Computed values

With DFT-r2SCAN, we obtain for rhombohedral Co4GaGe3 [R3] a site moments (Ga) of -0.03 μB.

Calculations on orthorhombic Ni5Al [Cmmm] with DFT-r2SCAN yield a site moments (Al) of -0.04 μB.